First-principles data

Ga2AlSb3 (P3m1, #156) | MACE-MPA-0+D3(BJ) (machine-learned potential) | formation enthalpy -0.1 eV/atom